First-principles data

compound; system; functional; remark; BE(Y 3d5/2) relative to E_vac of the surface prior to adsorption (single-line experimental calibration) [eV]
bare bixbyite Y2O3(111); "surface Y atom (bonded to 5 O, and to O of the adsorbate; 1.0 Å below the adsorbate-free surface's top heavy atom; one of 3 alike) beside reacted acetic acid (split into C2H3O2 (on Y) and H (on O)), coverage 0.52 per nm²"; HSE06 ΔSCF on r2SCAN+rVV10 geometries; "its lab check passed, but had no case like this; its calibration, in a metal, may not carry over; other products may be lower; less sure for a transition metal in a compound"; 161.15